DFT results

We ran TASK on cubic FeSeS (001) (P213) (8.3 Å slab) (remark: doubtful: the result may owe much to the strain of another method's geometry) and found that its calculated energy band gap is 1.0 eV.
We ran HSE06 on tetragonal LaSc2Ni (110) (P4/mmm) (4.6 Å slab) and found that its calculated energy band gap is 0.0 eV.
We ran HSE06 on the (100) surface of NaLiSeO4 (I-4) (5.3 Å film) and found that its calculated energy band gap is 6.2 eV.
When the (10-10) surface of YPd2Sn (P63/mmc) (3.9 Å film) is calculated with mBEEF, the calculated energy band gap is 0.0 eV. Measurements on bulk YPd2Sn (D0_3 (BiF3 type), Fm-3m) find a band gap of 0 eV (a metal, no gap).
When hcp tin (10-10) (11.7 Å slab) is calculated with r²SCAN, the calculated energy band gap is 0.0 eV. Experimentally, bulk Sn (α, Fd-3m) has a band gap of 0.0 eV (0 K).
When trigonal Na2LiCoH6 (11-20) (P-3m1) (10.0 Å slab) is calculated with rev-vdW-DF2, the calculated energy band gap is 1.4 eV.
We ran HSE06 on tetragonal TaNbCrFe (110) (P4mm) (6.5 Å slab) and found that its calculated energy band gap is 0.0 eV.
When rhombohedral SrSn2As2 (11-20) (R-3m) (6.3 Å slab) is calculated with HSE06, the calculated energy band gap is 1.1 eV.
When cubic IrRhZnAl (110) (F-43m) (10.5 Å slab) is calculated with vdW-DF3-opt2, the calculated energy band gap is 0.0 eV.
We ran r²SCAN on the (110) surface of CaSc2In3 (P4/mmm) (10.1 Å film) and found that its calculated energy band gap is 0.0 eV.
When the (100) face of orthorhombic trinickel boride (Ni3B) (Cmcm) (6.8 Å slab) is calculated with HSE06, the calculated energy band gap is 0.0 eV. Measurements on bulk Ni3B (Pnma) find a band gap of 0 eV (a metal, no gap).
When hexagonal TiAl2 (P63/mmc) is calculated with HSE06, the calculated energy band gap is 0.0 eV.
We ran r²SCAN on monoclinic Co2Pd3Ni4 (110) (C2/m) (10.2 Å slab) and found that its calculated energy band gap is 0.0 eV.
We ran TASK on orthorhombic BaGa2Se4 (Cccm) and found that its calculated energy band gap is 3.0 eV.
We ran HSE06 on monoclinic HgAl4Sb4Te (Cm) and found that its calculated energy band gap is 1.6 eV.
When rhombohedral AuSn2Sb (10-10) (R-3m) (6.1 Å slab) is calculated with r²SCAN, the calculated energy band gap is 0.0 eV.
When orthorhombic Hf2ZrCrN4 (Pmmm) is calculated with HISS, the calculated energy band gap is 0.0 eV.
We ran HSE06 on monoclinic GaAlSe3 (Cc) and found that its calculated energy band gap is 2.5 eV.
We ran LDA on a film, in (0001) orientation, of lanthanum (La) (thickness of about 15 Å, with substitution of the outermost La by Ca) and found that its calculated energy band gap is 0.0 eV.
We ran HSE06 on Li2AgAsS4 (I-42m) and found that its calculated energy band gap is 2.6 eV.
When tetragonal VFe2NiPt2 (I4mm) is calculated with r²SCAN, the calculated energy band gap is 0.0 eV.
We ran HSE06 on monoclinic Mn2TiS4 (110) (C2/m) (9.4 Å slab) and found that its calculated energy band gap is 0.0 eV.
When a (11-20) film of CuIrS2 (about 14 Å thick (on the ordered crystal's own axes)) is calculated with optPBE-vdW, the calculated energy band gap is 0.2 eV.
When the (11-20) surface of eta-Ti3N2 (R-3m) (8.9 Å film) is calculated with HSE06, the calculated energy band gap is 0.0 eV.